Simulation summary

Compound & Method & Average DOS within approximately ±0.2 eV of the Fermi level [states/eV per atom] & ⟨v$_{F}$⟩ [10⁵ m/s] \\
\hline
B2 LaHg & r2SCAN & 1.358 & 3.189 \\